Calculated properties

DFT (PBEsol) run on perovskite KMgF3, +0.8% (001) biaxial strain finished: energy difference ΔE with respect to the unstrained lattice = 0.416 meV atom⁻¹, mean in-plane stress σ∥ (positive = tensile) = 1.205 GPa
PET-OMAD-S (machine-learned potential) run on rock-salt ZrC in Fm-3m, under biaxial strain of +2.25% in the (001) plane, other dimensions fixed finished: energy difference ΔE with respect to the unstrained lattice = 22.82 meV atom⁻¹, mean in-plane stress σ∥ (positive = tensile) = 11.73 GPa
GFN1-xTB (tight binding) run on AlAs, -0.8% (110) biaxial strain finished: energy difference ΔE with respect to the unstrained lattice = 1.026 meV atom⁻¹, mean in-plane stress σ∥ (positive = tensile) = -0.956 GPa
GFN1-xTB (tight binding) run on ordered Ga0.5Al0.5As in P3m1, +3.6% [0001] uniaxial strain, lateral dimensions fixed finished: energy difference ΔE with respect to the unstrained lattice = 10.54 meV atom⁻¹, axial stress under uniaxial loading (tensile positive) = 3.928 GPa
DFT (PBEsol) run on rhombohedral KNbO3 in R3m, ε_[0001] = -0.5%, uniaxial finished: energy difference ΔE with respect to the unstrained lattice = 0.255 meV atom⁻¹, axial stress under uniaxial loading (tensile positive) = -1.049 GPa
SCAN run on zinc-blende AlP, -3% (001) biaxial strain finished: energy difference ΔE with respect to the unstrained lattice = 17.09 meV atom⁻¹, mean in-plane stress σ∥ (positive = tensile) = -4.610 GPa
PET-MAD-S 1.6 (machine-learned potential) run on tetragonal rutile SnO2, +1.5% (001) biaxial strain finished: energy difference ΔE with respect to the unstrained lattice = 5.192 meV atom⁻¹, mean in-plane stress σ∥ (positive = tensile) = 4.464 GPa
PET-OMat-S (machine-learned potential) run on marcasite-type RuAs2 in Pnnm, -1.5% biaxial strain in the (100) plane finished: energy difference ΔE with respect to the unstrained lattice = 5.029 meV atom⁻¹, mean in-plane stress σ∥ (positive = tensile) = -3.095 GPa
MEAM (force field) run on Li in Fm-3m, +1.2% (110) biaxial strain finished: energy difference ΔE with respect to the unstrained lattice = 0.498 meV atom⁻¹, mean in-plane stress σ∥ (positive = tensile) = 0.310 GPa
DFT-LDA run on B3 ZnO, +2% (111) biaxial strain finished: energy difference ΔE with respect to the unstrained lattice = 7.256 meV atom⁻¹, mean in-plane stress σ∥ (positive = tensile) = 5.024 GPa
LAK run on antifluorite Na2O, ε_[001] = -1%, uniaxial finished: energy difference ΔE with respect to the unstrained lattice = 0.379 meV atom⁻¹, axial stress under uniaxial loading (tensile positive) = -0.926 GPa
PET-MAD-S 1.6 (machine-learned potential) run on Mg2Si in Fm-3m, -0.8% uniaxial strain along [111] finished: energy difference ΔE with respect to the unstrained lattice = 0.460 meV atom⁻¹, axial stress under uniaxial loading (tensile positive) = -0.906 GPa
DFT (PBE) run on zinc-blende ZnS in F-43m, +1.2% (001) biaxial strain finished: energy difference ΔE with respect to the unstrained lattice = 1.349 meV atom⁻¹, mean in-plane stress σ∥ (positive = tensile) = 1.029 GPa
r2SCAN+D3(BJ) run on B1 NaBr, ε_[001] = +1%, uniaxial finished: energy difference ΔE with respect to the unstrained lattice = 0.377 meV atom⁻¹, axial stress under uniaxial loading (tensile positive) = 0.491 GPa
PET-OMat-S (machine-learned potential) run on tetragonal ZrO2, under biaxial strain of +3% in the (001) plane, other dimensions fixed finished: energy difference ΔE with respect to the unstrained lattice = 33.14 meV atom⁻¹, mean in-plane stress σ∥ (positive = tensile) = 14.28 GPa
PET-OMat-S+D3(BJ) (machine-learned potential) run on Li3Sb in Fm-3m, +1.6% [110] uniaxial strain, lateral dimensions fixed finished: energy difference ΔE with respect to the unstrained lattice = 1.232 meV atom⁻¹, axial stress under uniaxial loading (tensile positive) = 1.487 GPa
PBE+D3(BJ) run on InP, ε_[111] = -1%, uniaxial finished: energy difference ΔE with respect to the unstrained lattice = 0.877 meV atom⁻¹, axial stress under uniaxial loading (tensile positive) = -1.059 GPa
MACE-MPA-0 (machine-learned potential) run on Au5Sn in R32, ε_[0001] = +1.6%, uniaxial finished: energy difference ΔE with respect to the unstrained lattice = 0.415 meV atom⁻¹, axial stress under uniaxial loading (tensile positive) = 0.422 GPa
GFN1-xTB (tight binding) run on ordered Si0.5Ge0.5 in P-6m2, under biaxial strain of +3.6% in the (0001) plane, other dimensions fixed finished: energy difference ΔE with respect to the unstrained lattice = 30.06 meV atom⁻¹, mean in-plane stress σ∥ (positive = tensile) = 5.099 GPa
PBE+U run on PtCoO2 in R-3m, +4.5% biaxial strain in the (0001) plane finished: energy difference ΔE with respect to the unstrained lattice = 47.87 meV atom⁻¹, mean in-plane stress σ∥ (positive = tensile) = 15.24 GPa
rSCAN run on antifluorite Na2Se in Fm-3m, ε_[001] = -1.5%, uniaxial finished: energy difference ΔE with respect to the unstrained lattice = 0.730 meV atom⁻¹, axial stress under uniaxial loading (tensile positive) = -0.555 GPa
DFT (PBE) run on Hf2Ge in I4/mcm, +2.4% (001) biaxial strain finished: energy difference ΔE with respect to the unstrained lattice = 19.45 meV atom⁻¹, mean in-plane stress σ∥ (positive = tensile) = 6.374 GPa
DFT (PBE) run on α-GeTe, -1% (0001) biaxial strain finished: energy difference ΔE with respect to the unstrained lattice = 1.740 meV atom⁻¹, mean in-plane stress σ∥ (positive = tensile) = -0.909 GPa
PET-MAD-S 1.6 (machine-learned potential) run on wurtzite SiC, +2.4% [0001] uniaxial strain, lateral dimensions fixed finished: energy difference ΔE with respect to the unstrained lattice = 9.033 meV atom⁻¹, axial stress under uniaxial loading (tensile positive) = 11.49 GPa